| Formula | Space group | System | Functional | Remark | Result |
|---|---|---|---|---|---|
| Ti4SiPd | P-6m2 | (11-20) surface, 6.7 Å film | PW91 | - | workfunction 3.75 eV |
| Nb2AsP | Imm2 | - | DFT-PBEsol | doubtful | DOS within ~0.2 eV of E_F 0.172 states/eV per atom; average electron speed at the Fermi level 3.127 10⁵ m/s |